Computed values

Crystal  Symmetry  System  Theory  Result
Ba7Sn(BO3)6  R-3, No. 148  -  DFT (r2SCAN)  static dielectric constant ε0 11.5
Ge2O3  R-3, No. 148  at 300 K  r²SCAN+rVV10  cutoff frequency for 50% of the phonon heat transport 53 cm-1; cutoff frequency for 90% of the phonon heat transport 123 cm-1
LiAlSe2  Pna21, No. 33  -  DFT (r2SCAN)  spontaneous polarization Ps 55.3 μC/cm²; barrier height for polarisation switching, upper bound 129 meV per atom; polar double-well depth (upper bound) 129 meV per atom; upper limit on the intrinsic ferroelectric switching field Esw 46.4 MV/cm; energy of the nonpolar reference structure relative to the polar phase 129 meV per atom
BiMnVO5  P-1, No. 2  at 300 K  r²SCAN+U  median free path of the heat carriers 40 nm; v_median of heat-carrying phonons 2.2 km s⁻¹; median relaxation time of heat-carrying phonons 17 ps
Pb4Zr3TiO12  P1, No. 1  electrons  r²SCAN + spin-orbit coupling  Seebeck coefficient α for a doping density of 1e+18/cm³ at 900 K -763 μV/K; Seebeck coefficient α for a doping density of 1e+19/cm³ at 900 K -564 μV/K; Seebeck coefficient α for a doping density of 1e+20/cm³ at 900 K -367 μV/K; Seebeck coefficient α for a doping density of 1e+21/cm³ at 900 K -179 μV/K
Sc5GeTe4  I4/m, No. 87  -  DFT (r2SCAN)  E_f -1.27 eV/atom
NiCoFeO4  Imma  at 600 K  r²SCAN+U  third- to second-order force ratio F3/F2 in percent at classical thermal displacements 23; 4ph percentage of the scattering rate of heat-carrying modes 6; coherence contribution to lattice thermal conductivity in percent 3
KInTe2  I4/mcm, No. 140  -  r²SCAN+rVV10  E_f -0.88 eV/atom
patrónite (VS4)  -  S 2p3/2 core level  hybrid DFT (HSE06)  binding energy relative to the valence band maximum 161.43 eV
LiGaS2  Pna21, No. 33  at 600 K  DFT (r2SCAN)  third- to second-order force ratio F3/F2 in percent at classical thermal displacements 28; 4ph percentage of the scattering rate of heat-carrying modes 19; coherence contribution to lattice thermal conductivity in percent 4
LaIn(AsO4)2  I-4, No. 82  -  DFT (r2SCAN)  highest linear electro-optical (Pockels) coefficient 1.74 pm/V; max. electro-optic FOM (n³r) 14.3 pm/V; largest n³r divided by the dielectric constant along the field 0.86 pm/V
Li2UMo2O10  P-1, No. 2  -  DFT (r2SCAN)  frequency ω of the strongest infrared-active mode 742 cm-1; integrated intensity of the strongest infrared absorption band 3960 km/mol; combined IR intensity of all vibrational modes 13321 km/mol; highest polar LO phonon frequency 955 cm-1